{"formula": "elementary step AlH(CH3)2* → AlH(CH3)* + CH3* over the Al termination of Al3Ti(110) in the presence of preadsorbed bromine (8.6 atoms/nm²)", "case": "slab cell with a surface area of 1.4 nm²", "xc": "RPBE//rev-vdW-DF2", "remark": "the layer has a lower arrangement that the search missed; the barrier may be far too high, as the path may not begin at the reactant's lowest pose; the surface itself rearranges; counts from the reactant's rearranged layer; may include a further rebuilding of the surface; only an estimate, as no saddle converged; it binds differently on the clean surface; the clean surface's value is doubtful", "ΔΔE_TS (covered − clean, each vs. gas phase) [eV]": 2.57}
{"formula": "reaction Co(tmeda)Cl2(g) + CH3OH(g) → Co(s) + CH3N(CH3)CHCHN(CH3)CH3(g) + HCHO(g) + H2(g) + 2 HCl(g)", "case": "tmeda: tetramethylethylenediamine", "xc": "optB88-vdW//rev-vdW-DF2", "remark": "this method missed its lab check, putting depositions too far uphill", "reaction energy without zero-point or thermal corrections [eV]": 3.04, "reaction free energy ΔG(T = 200 °C, p_i = 1 bar for each gas) [eV]": 0.50, "reaction free energy ΔG(T = 300 °C, p_i = 1 bar for each gas) [eV]": 0.09, "reaction free energy ΔG(T = 400 °C, p_i = 1 bar for each gas) [eV]": -0.32}
{"formula": "S_O substitutional defect near the interface of amorphous HfO2 on 1L MoS2", "case": "1.4 Å from interface 2 in a-HfO2, coordinated by 4 Hf", "xc": "TASK", "remark": "one site in one model; includes a wider rearrangement of the stack; not converged with the cell's size; the same calculation in HSE06 missed its lab check", "effective correlation energy U_eff at charge state +1 [eV]": -1.22}
{"formula": "reaction Ru(Me-amd)2(CO)2* → Ru(Me-amd)2(CO)* + CO* on Al-terminated RuAl(100) precovered with 1.9 CH3CH(CH2)CH3 per nm²", "case": "1.61 nm² cell, Me-amd: N,N'-dimethylacetamidinate", "xc": "harmonic transition-state theory on RPBE//rev-vdW-DF2", "remark": "the saddle has no imaginary mode on a rigid slab; DFT didn't follow the whole path; may be too fast, as any rise to the separated fragments isn't counted", "log10 of the unblocked reaction probability per gas-surface encounter at 300 °C (no blocking by the layer)": -20.3}
{"formula": "wurtzite Al0.75Sc0.25N with As on 4.17% of the anion sites", "case": "stress-free, one quasi-random Al36Sc12N46As2 cell, lowest unconstrained path found for polarization reversal in 48 formula units", "xc": "HSE06 on r²SCAN+rVV10 geometries", "remark": "not checked against measurements", "activation barrier for ferroelectric switching [meV per formula unit]": 76.2}
{"formula": "anatase TiO2 with 1 Mg for Ti and 1 W for Ti in 16 formula units", "case": "lowest arrangement found, stress-free, space group Pmm2", "xc": "HSE06 on r²SCAN+rVV10 geometries", "remark": "not checked against measurements", "calculated band gap [eV]": 3.72}
{"formula": "Ge (Fd-3m) with Cd on 1.56% of the Ge sites (6.8×10²⁰ cm⁻³)", "case": "periodic array of neutral dopants, at the undoped r2SCAN lattice, no spin-orbit coupling, conduction band edge taken at L", "xc": "r²SCAN", "remark": "not checked against measurements", "doping-induced energy shift of the bottom level of the split CB edge manifold [eV]": 0.045, "spectral weight of the lowest level formed by splitting of the conduction band edge E_c [%]": 73, "doping-induced shift of the second-lowest level of the split conduction band edge [eV]": 0.278, "spectral weight (split conduction band edge, 2nd-lowest level) [%]": 13}
{"formula": "bare GaN(10-10)", "case": "ordered monolayer of the carboxylic acid C13H26O2 (R-COOH → RCOO* + H*, R = dodecyl, H* on a surface anion), 2.43 molecules per nm², 2 per cell", "xc": "rev-vdW-DF2", "total number of gauche linkages in the tails [per cell]": 0, "mean number of adsorbate–substrate bonds [per molecule]": 2, "average distance from the adsorbate's O to the surface Ga atoms it is bonded to [Å]": 1.99}
{"formula": "m-ZrO2", "case": "magnesium atom occupying a zirconium lattice site paired with a vacant oxygen site (Mg_Zr–Va_O), charge +1, spin 1/2, on the O site with 3 Zr at a mean 2.09 Å, about C1 symmetry, nucleus: Zr with 7 O at 2.03 to 2.27 Å, 2.21 Å from the atom with the most spin", "xc": "HSE", "remark": "this charge is never the stable one; the isotropic part is numerically unsure by about 3 MHz; the isotropic part lacks core polarization", "⁹¹Zr Fermi contact term A_iso [MHz]": 9.25}
{"formula": "4H-SiC", "case": "potassium atom occupying a silicon lattice site (K_Si), 4H, site Si_k, q = +1, 2S = 2", "xc": "r²SCAN", "d_K–C (4 nearest C) [Å]": 2.34, "longitudinal force constant Φ_L(K–C) for the 4 C atoms nearest to K [eV/Å²]": 6.1}
{"formula": "gaseous TiCl4(py)⁺", "case": "doublet, cation of: tetrachloro(pyridine)titanium", "xc": "ωB97X-D3(BJ)", "center-to-ligand d_min(Ti–Cl) [Å]": 2.128, "longest center-to-ligand Ti–Cl distance [Å]": 2.328, "r(Ti-N) [Å]": 2.110, "smallest Cl–Ti–Cl bond angle [°]": 65, "largest Cl–Ti–Cl bond angle [°]": 126, "smallest Cl–Ti–N valence angle [°]": 83}
{"formula": "C", "sg": "No. 227", "case": "molybdenum on a lattice site (Mo_C), charge state +2, off-center Mo, free-carrier scattering neglected, defect concentration 1×10²⁰ cm⁻³", "xc": "HSE06 (partly with r²SCAN force constants) + T-matrix and Boltzmann transport", "remark": "the same calculation in r2SCAN missed its lab check on dopants that give free carriers; from a small supercell, whose images affect the defect strongly", "average inverse phonon lifetime due to defects at 4 THz [ns⁻¹]": 4.1, "average inverse phonon lifetime due to defects at 6 THz [ns⁻¹]": 69, "average inverse phonon lifetime due to defects at 8 THz [ns⁻¹]": 880, "average inverse phonon lifetime due to defects at 12 THz [ns⁻¹]": 110, "average inverse phonon lifetime due to defects at 16 THz [ns⁻¹]": 170, "average inverse phonon lifetime due to defects at 24 THz [ns⁻¹]": 180}